When the mean spectrum of 8 random O atoms in a-InGaZnO4 model prepared by cooling at 270 K/ps (melt-quench model no. 5, without defects, 1 eV smearing, energy calibration from the experimental ZnO peak position) is calculated with r2SCAN with half a core hole (remark: such values missed their lab check; a learned potential made the glass), the rising-edge energy at 0.25 Mb in the O K-edge absorption spectrum is 532.02 eV, the normalized first moment of the O K-edge XAS spectrum over 528–548 eV is 538.83 eV, the energy position of peak 1 of 2 in the O K-edge X-ray absorption near-edge structure is 535.8 eV and the position of the 2nd of 2 oxygen K-edge absorption peaks is 539.6 eV.

We ran r2SCAN on an O atom (bonded to 1 In and 2 Ga; 2.96 Å from the defect) at interstitial H (charge -1; as a hydroxyl; nearest metals In at 2.6 Å, In at 2.6 Å, Ga at 2.7 Å, Ga at 2.8 Å and Ga at 3.0 Å) in In-Ga-Zn oxide (amorphous, 1:2:1 metal atomic ratio) (remark: not checked against measurements; a learned potential made the glass; metals trap two of the electrons, and in HSE06 such forms are almost never as stable as charge +1; includes a lasting rearrangement of the glass; without the cell's charged background, about 0.2 eV higher per unit of positive charge; with the core hole its sign may differ) and found that its O 1s XPS binding energy shift (initial-state approximation) referenced to the mean of all O sites in the defect-free film is 0.49 eV and its initial-state O 1s core-level binding energy shift relative to the same atom in the defect-free structure is 0.66 eV.